Calculated properties

Crystal; System; Functional; Remark; Effective phonon energy (charge +2, along the +2/+1 configuration coordinate) [meV]; Relaxation energy (charge +1, from the geometry of charge +2) [eV]; Huang Rhys factor (charge +1, from the geometry of charge +2); Effective phonon energy (charge +1, along the +2/+1 configuration coordinate) [meV]; Emission width at 0 K (electron capture at charge +2) [eV]
m-hafnium oxide; Cr on the Hf site (CrHf), spin magnetic moments of 2 and 1 μB in charge states +2 and +1, respectively; DD-r2SCAN; "the same atoms are lower as another defect; such values missed their lab check"; 24; 1.08; 34; 26; 0.40